First-principles data

Within HSE06 ΔSCF on r2SCAN geometries, an In atom (neighbours O at 2.02, 2.07, 2.12, 2.22 and 2.25 Å; nearest metal Ga at 3.07 Å; 2.33 Å from the defect) at an O vacancy (charge +2; the missing O was bonded to 3 In and 1 Zn; nearest metals In at 2.2 Å, In at 2.3 Å, In at 2.6 Å, Zn at 2.7 Å and Ga at 3.1 Å) in amorphous InGaZnO4 (cooled at 3 K/ps) (remark: not checked against measurements; a learned potential made the glass; without the cell's charged background, about 0.2 eV higher per unit of positive charge) is found to have an indium 3d core-level binding energy minus its mean value in the film without defects of 0.30 eV.